Compound; System; Functional; Remark; BE(Zn 2p3/2) relative to E_vac of the surface prior to adsorption (single-line experimental calibration) [eV]
wurtzite ZnO(10-10) bearing 11.9 F per nm² after fluorination; "surface Zn atom (bonded to 2 F and 2 O, and to Cl of the adsorbate; 1.2 Å below the adsorbate-free surface's top heavy atom) beside reacted AlCl3 (split into AlCl2 (on F and O) and Cl (on Zn)), adsorbed at an areal density of 0.75/nm²"; PBEsol ΔSCF on r²SCAN+rVV10 geometries; "its lab check passed, but had no case like this; the surface is metastable, as it has a lower form; its calibration, in a metal, may not carry over; other products may be lower"; 1028.10